Simulation summary

Calculations on Ir4CoPtNi2 in P-4m2 (2 + 2 superlattice) with HSE12s+SOC yield a mean density of states in a window of roughly ±0.4 eV centred on E$_F$ of 0.600 states/eV per atom.

Calculations on AuCd-type NbPt with vdW-DF-cx yield a mean density of states in a window of roughly ±0.4 eV centred on E$_F$ of 0.829 states/eV per atom.

With DFT-PBEsol, we obtain for hexagonal close-packed palladium a mean density of states in a window of roughly ±0.4 eV centred on E$_F$ of 1.904 states/eV per atom.

With DFT-PBEsol, we obtain for Ba2Zn4Si3Ge in Amm2 a mean density of states in a window of roughly ±0.4 eV centred on E$_F$ of 0.194 states/eV per atom.

With DFT-r2SCAN, we obtain for Pd3In in Pm-3m a mean density of states in a window of roughly ±0.4 eV centred on E$_F$ of 0.716 states/eV per atom.

Calculations on CoInSn in P4/mbm (1 + 1 superlattice) with DFT-PBEsol yield a mean density of states in a window of roughly ±0.4 eV centred on E$_F$ of 0.744 states/eV per atom, a Hill shear modulus of 52.39 GPa, a Young's modulus (Voigt–Reuss–Hill average) of 133.0 GPa, a Poisson's ratio ν$_H$ in the Hill approximation of 0.270, a longitudinal wave speed c$_L$ in a polycrystal of 4.283 km s⁻¹ and a polycrystalline shear wave velocity of 2.406 km s⁻¹.

Calculations on MnMoIr6 in P-3m1 (2 + 2 superlattice) with DFT-r2SCAN yield a mean density of states in a window of roughly ±0.4 eV centred on E$_F$ of 0.749 states/eV per atom, a spin polarization near the Fermi level of 40.85 % and a highest spin moment of any atom of 3.563 μ_B.

With WC, we obtain for Hf$_2$Nb$_2$C$_2$SeS in P$\bar{6}$m2 (1/1 SL) a mean density of states in a window of roughly ±0.4 eV centred on E$_F$ of 0.378 states/eV per atom.

With TASK, we obtain for CrRu$_5$ in P4/mmm a mean density of states in a window of roughly ±0.4 eV centred on E$_F$ of 1.104 states/eV per atom.

Calculations on β-molybdenum digermanide with DFT-PBEsol yield a mean density of states in a window of roughly ±0.4 eV centred on E$_F$ of 0.258 states/eV per atom.

Calculations on MgCd2Ga in Cmcm with SG4 yield a mean density of states in a window of roughly ±0.4 eV centred on E$_F$ of 0.325 states/eV per atom.

Calculations on Ru2BC in P-6m2 (4 + 4 superlattice) with MS-PBEl yield a mean density of states in a window of roughly ±0.4 eV centred on E$_F$ of 0.375 states/eV per atom.

Calculations on Y$_2$AuZn in Pmma with DFT (LDA) yield a mean density of states in a window of roughly ±0.4 eV centred on E$_F$ of 0.778 states/eV per atom.

With mTASK, we obtain for NbWIr6 in P-6m2 (1 + 1 superlattice) a mean density of states in a window of roughly ±0.4 eV centred on E$_F$ of 0.423 states/eV per atom.

With SCAN+rVV10, we obtain for Ir$_4$GaSn$_2$Pb in P$\bar{6}$m2 (1/1 SL) a mean density of states in a window of roughly ±0.4 eV centred on E$_F$ of 0.502 states/eV per atom.

Calculations on CdZn$_2$BiSb in P3m1 (1/1 SL) with DFT-HSE06 yield a mean density of states in a window of roughly ±0.4 eV centred on E$_F$ of 0.227 states/eV per atom.

With DFT-HSE06, we obtain for ordered Hf0.5Ti0.5CoB3 in Amm2 (1 + 1 superlattice) a mean density of states in a window of roughly ±0.4 eV centred on E$_F$ of 0.126 states/eV per atom.

With DFT-HSE06, we obtain for Mo$_2$CoNi in I4/mmm a mean density of states in a window of roughly ±0.4 eV centred on E$_F$ of 0.509 states/eV per atom, a spin polarization near the Fermi level of 21.53 % and a highest spin moment of any atom of 1.708 μ_B.

With SCAN, we obtain for Zr$_4$CuZnGa$_2$ in R$\bar{3}$m a mean density of states in a window of roughly ±0.4 eV centred on E$_F$ of 0.632 states/eV per atom.

Calculations on W$_2$IrCo in P4/mmm with DFT-PBEsol yield a mean density of states in a window of roughly ±0.4 eV centred on E$_F$ of 0.599 states/eV per atom.

With HISS, we obtain for cobalt distannide (CoSn$_2$) in I4/mcm a mean density of states in a window of roughly ±0.4 eV centred on E$_F$ of 0.275 states/eV per atom.

With MGGAC, we obtain for Zr2Ir4SnSi in C2/m (2 + 2 superlattice) a mean density of states in a window of roughly ±0.4 eV centred on E$_F$ of 0.509 states/eV per atom.

With DFT-PBEsol, we obtain for RuSiTe4 in P21/c (1 + 1 superlattice) a mean density of states in a window of roughly ±0.4 eV centred on E$_F$ of 0.439 states/eV per atom.

Calculations on Ag3Sn in I4/mmm with mBEEF yield a mean density of states in a window of roughly ±0.4 eV centred on E$_F$ of 0.279 states/eV per atom.